DFT results

Within DFT (r2SCAN), a (010)-oriented orthorhombic ordered Cd0.5Zn0.5O surface [Pmn21, #31] (d_slab = 12.2 Å) is found to have an electron work function of 5.53 eV. Within optB88-vdW, a (110)-oriented tetragonal intermetallic MgZrRuIn surface [P4mm, #99] (d_slab = 6.9 Å) is found to have a density of states within about 0.2 eV of the Fermi energy of 0.783 states/eV per atom. A (11-20)-cut slab of ordered InP0.5As0.5 (approx. thickness: 10 Å, orientation: {110} (parent cubic basis), substitution: Ga for outermost In) was studied in RPBE, where its electron work function equals 4.64 eV. Within DFT-PBEsol, orthorhombic RuTiGe2O8 [Imm2, #44] is found to have a net magnetization of 0.13 μ_B/atom. Within PBE+D3, monoclinic ordered Sn0.125Ge0.125Si0.75C [Cm, #8] (remark: doubtful: it includes the strain energy of another functional's geometry) is found to have a formation enthalpy of 0.05 eV per atom. Within rSCAN, Ca4SiI2Br2 [P-42m] (remark: doubtful: it includes the strain energy of another functional's geometry) is found to have a ΔE_mix vs. P-43m Ca4SiBr4 and P-43m Ca4SiI4 of -2.542 meV per atom. Within PW91, a (010)-cut slab of barium tin sulfide BaSnS2 (about 12 Å thick, with calcium in place of the outermost barium) is found to have a calculated band gap Eg of 1.81 eV. a (001)-oriented pyrite-type PdSe2 surface (d_slab = 6.2 Å) was studied in MACE-MPA-0 (machine-learned potential), where its γ_surf equals 0.17 J/m². Within DFT-PBE, N substituting for C (next to 3 Si and 1 W) in trigonal WSiC2 [P3m1, #156] (1-in-16 replacement) is found to have an a of 3.091 Å, a cell length c of 11.22 Å, an avg. dopant–NN distance (4 neighbors) of 1.952 Å and a volumetric strain based on volume per atom of -0.794 %. WTaSi4 [Cmmm] was studied in PET-OMat-S (machine-learned potential), where its atomic volume equals 14.2 Å^3/atom. Within DFT-PBE, Cl substituting for Se in a sheet of MoSSe (14.3% Cl) (remark: doubtful) is found to have an electron work function of 3.83 eV. A two-dimensional structure of monoclinic Sb2S3 [C2/m, #12] (thickness of 3 layers) was studied in SCAN, where its electron affinity equals 4.89 eV.